Calculated properties

formula	symmetry	system	method	remark	result	observed
Cu2O	Pn-3m	+2.4% biaxial strain in the (111) plane, other dimensions held	rigid-ion Morse (force field)	-	strain energy Es 10.21 meV atom⁻¹; ⟨σ∥⟩ (tension positive) 4.941 GPa	-
NiCoO₂	R3̄m	fixed PtCoO₂ cell	revPBE	doubtful	density of states N(E) averaged over approximately EF ± 0.2 eV 0.790 states/eV per atom; DOS spin polarization near EF -35.33 %	-
GaAl2BN4	Cm	-	GGA-PBEsol	-	orientationally averaged effective hole mass (harmonic average) 0.796 mₑ	-
SnCd₃S₄	Cmmm	-	SevenNet-l3i5 (machine-learned potential)	without LO-TO splitting	highest phonon wavenumber at q = 0 (without LO–TO splitting) 253 cm-1	-
ZrW₃C₄	R3̄m	-	SevenNet-l3i5 (machine-learned potential)	-	lowest zone-center optical phonon frequency (negative if imaginary) 27.26 cm-1	-
TmV₄Al₈	I4/mmm	-	GGA-PBE	-	formation energy per atom -0.26 eV per atom	-
ordered Mg₀.₅Zn₀.₅O	C2/m	-	GGA-PBEsol	-	length of lattice vector a 9.957 Å; b 3.003 Å; unit cell dimension c 5.187 Å; theoretical density 5.292 g cm⁻³; ⟨dNN⟩ 2.109 Å	-
Hf₂CN	R3̄m	-	GGA-PBE	-	density of states N(E) averaged over approximately EF ± 0.4 eV 0.220 states/eV per atom	-
PtPdNi₂Ge₄	Pm	+1.2% isotropic strain within the (001) plane	GGA-PBE	-	density of states N(E) averaged over approximately EF ± 0.2 eV 0.265 states/eV per atom	-
NaBiO₂	R3̄m	-	GGA-PBE	-	length of lattice vector a 3.543 Å; unit cell dimension c 17.22 Å; theoretical density 7.026 g cm⁻³; ⟨dNN⟩ 2.469 Å	-
diamond-cubic Si	-	under 10 GPa	HSE06	-	computed electronic band gap 1.05 eV	Si (Fd-3m) at ambient pressure: band gap 1.1 eV (bulk)
ordered W₀.₅Mo₀.₅N	P3̄m1	-1.5% strain applied along the [11̄00] axis	GGA-PBE	-	volume 10.1 Å^3/atom	-
Mg₅CuO₆	Cm	-	GGA-PBEsol	-	formation energy per atom -2.31 eV per atom	-
CuGaW₂O₈	C2/c	-1% isotropic strain within the (100) plane	r²SCAN	-	length of lattice vector a 9.318 Å; b 11.26 Å; unit cell dimension c 4.886 Å; theoretical density 8.151 g cm⁻³; ⟨dNN⟩ 1.881 Å; min. W–1NN distance 1.810 Å	-
LuScCl6	R3	-	PBE+D3(BJ)	-	orientationally averaged effective hole mass (harmonic average) 1.385 mₑ	-
Sn₃N₄	P31c	-	HSE06@PBE	-	computed electronic band gap 1.44 eV	Sn3N4 (γ, spinel, Fd-3m): band gap 1.55 eV